Computed values

With SevenNet-l3i5 (machine-learned potential), we obtain for a neutral barium vacancy defect in Ba2NbO6Tl in #148 (40-atom simulation cell, with respect to the elemental phases) an energy of formation of 7.24 eV.

With r²SCAN+rVV10, we obtain for Co substituting for Pt (site 3 of 3) in PtS in P42/m (12.5% Co) a net magnetic moment of the simulation cell (spin only) of 1 μ_B and a maximum site-projected spin moment of 1.122 μ_B.

Calculations on Pd5Zr3 in #123 with DFT-LDA yield an electronic DOS in a window of about ±0.4 eV centered on the Fermi energy of 0.620 states/eV per atom.

With SCAN+rVV10, we obtain for Se2Ta in #187 an electronic DOS in a window of about ±0.4 eV centered on the Fermi energy of 0.630 states/eV per atom.

Calculations on a gallium dopant on a zinc site in CaRhZn in #12 (site fraction 1/12) with HSE yield a substitutional energy of -0.68 eV.

With rVV10+SOC, we obtain for a two-dimensional crystal of INU in #129 (2-layer slab) a magnetic moment of 0.57 μ_B/atom.

With DFT-LDA, we obtain for a neutral native selenium interstitial in Cd5Se2Te6Zn3 in #160 (48-atom simulation cell, with respect to the elemental phases) (remark: doubtful: it includes the strain energy of another functional's geometry) an energy of formation of 0.47 eV.

With r²SCAN+rVV10, we obtain for a two-dimensional crystal of α-ClNZr in #59 (2-layer slab) a harmonic mean of the directional hole effective masses of 0.483 mₑ.

With r²SCAN, we obtain for Ca substituting for Sr in SrSiO3 in Pm-3m (1 in 8) a unit-cell parameter a of 3.647 Å, an average of the 12 shortest interatomic distances from the doping site of 2.552 Å and a per-atom volume change ΔV/V_0 of -0.857 %.

Calculations on Al substituting for O in tetragonal BaO2 in I4/mmm (1 in 32) with GGA-PBEsol yield a substitutional energy of 4.35 eV.

With WC, we obtain for the Rh2W(010) surface in #62 (thickness t = 4.3 Å) (remark: doubtful: it includes the strain energy of another functional's geometry) a surface energy γ of 2.88 J m-2.

With r²SCAN, we obtain for C3Mo2Ta2 in #12 a formation enthalpy of -0.46 eV atom⁻¹.

Calculations on AgLaSi in #63 with r²SCAN yield a bulk modulus B of 80 GPa.

Calculations on Bi4MgRh2 in #166 with r²SCAN yield an electronic DOS in a window of about ±0.4 eV centered on the Fermi energy of 0.501 states/eV per atom.

With r²SCAN, we obtain for the (100) surface of WCo2Pt in I-4m2 (7.3 Å film) an electronic DOS in a window of about ±0.2 eV centered on the Fermi energy of 0.740 states/eV per atom, a spin polarization around the Fermi energy of -12.62 % and a maximum site-projected spin moment of 1.918 μ_B.

Calculations on the (001) surface of CoSeS in P213 (8.3 Å film) with PBEsol+DMFT yield a largest persistent d-electron local moment in the paramagnet of 0.887 μ_B, a highest instantaneous on-site magnetic moment of the d electrons of 1.540 μ_B and a quasiparticle mass enhancement of 2.793.